## ordered Mg0.5Cd0.5S0.75Se0.25(010) slab [No. 8], 10.3 Å thick film
r2SCAN results
EA: 3.59 eV

## TaMoS2Se2, point defect P(S) (next to 2 Mo and 1 Ta) in a sheet, site fraction 1/12
PBEsol results
substitution energy: 1.69 eV

## ordered Zr0.75Ti0.25Sb0.5As0.5 [No. 156], neutral point defect Sb(Ti), 32-atom simulation cell
v2-sregTM results
mean density of states in a window of roughly ±0.4 eV centred on EF: 0.407 states/eV per atom

## boron monoselenide [No. 160], isolated sheet, 2-layer
PBEsol+D3(BJ) results
E_vac − E_VBM: 5.03 eV

## NbW2Mo5 [No. 139], neutral point defect Nb(W), 32-atom simulation cell
HSE12 results
mean density of states in a window of roughly ±0.4 eV centred on EF: 0.358 states/eV per atom

## thortveitite (scandium disilicate), point defect As(Si), site fraction 1/8
PBEsol results
net μ_spin per cell: 1 μB
maximum site-projected spin moment: 0.165 μB

## Sb6S3Se2Te4 [No. 8]
HSE06+D3 results
cell length a: 21.17 Å
lattice constant b: 4.078 Å
unit-cell parameter c: 10.34 Å
calculated density: 5.748 g/cm3
avg. NN distance rNN: 2.787 Å
conventional unit cell angle β: 104.7 deg

## Ta2BSe2 [No. 166]
r2SCAN results
remark: doubtful: it includes the strain energy of another functional's geometry
heat of formation: -0.90 eV/atom

## C3NH5Br [P-1], sheet, 1 layer
HSE06+D3 results
computed Eg: 5.00 eV

## Hf3Si, (111) film, about 7 Å thick
PBEsol results
electron work function: 4.21 eV

## ordered AlP0.25As0.25Sb0.5 [No. 8]
HSE06 results
cell length a: 13.73 Å
lattice constant b: 4.146 Å
unit-cell parameter c: 7.196 Å
calculated density: 3.766 g/cm3
avg. NN distance rNN: 2.470 Å
conventional unit cell angle β: 100.0 deg

## IrCuAl2(110) slab [No. 67], 6.4 Å thick film
r2SCAN results
mean density of states in a window of roughly ±0.2 eV centred on EF: 0.458 states/eV per atom